Calculated properties

Crystal; System; Method; Remark; Result
amorphous SiO2 surface with an OH density of 4.1 nm⁻²; "reaction O-H* + Ru(EtCp)2 → O-Ru(EtCp)* + EtCpH (Ru(EtCp)2 = bis(ethylcyclopentadienyl)ruthenium) at a full inhibitor layer of trimethoxy(phenyl)silane (bound by SiPh(OMe)3 + H* → SiC8H11O2* + CH4O; 2.1 per nm²), less one molecule per cell,, 1.45 nm² slab cell, gas phase at 10 Pa"; transition-state theory on r2SCAN+rVV10; "not checked against measurements; one patch of a glass that a learned potential made; the reference layer relaxed to a lower form; the slab has a lower form; with estimated vibrations"; log10 of the prefactor of desorption of the gaseous product in s⁻¹ (250 °C) 18.7
TiN (100), bare; "reaction [C6H6N]* + WCl5 → Cl* + [C6H6N]WCl4 at a full inhibitor layer of aniline (bound by aniline → C6H6N* + ½ H2; 4.5 per nm²), 1.78 nm² slab cell, gas phase at 10 Pa"; transition-state theory on r2SCAN+rVV10; "not checked against measurements; in the adsorbed product the ligand only bridges to the surface; the separated products may be too high; with estimated vibrations"; "log10 of the prefactor of desorption of the gaseous product in s⁻¹ (400 °C) 20.7; log10 of the rate constant of desorption of the gaseous product in s⁻¹ (400 °C) 11.3"
Ge(100)-(2×1), with one H on each dimer atom; reaction Ge-H* + Si2H6 → Ge-SiH2(SiH3)* + H2, 1.28 nm² cell, gas at 10 Pa; transition-state theory on r2SCAN+rVV10; "not checked against measurements; other bonds change too"; "log10 of the prefactor of desorption of the gaseous product in s⁻¹ (250 °C) 12.3; log10 of the rate constant of desorption of the gaseous product in s⁻¹ (250 °C) 12.9"